Computed values

Crystal	Symmetry	Functional	Heat of formation [eV atom⁻¹]
monoclinic calcium cobalt fluoride (CaCoF5)	Cm	r2SCAN+U	-3.00
cubic barium neptunium oxide (BaNpO3)	Pm-3m	r2SCAN+U	-3.40
Ba3ZnIrO6	C2/c	r2SCAN	-2.19
Sc2Nb4Al3C3	C2/c	r2SCAN	-0.66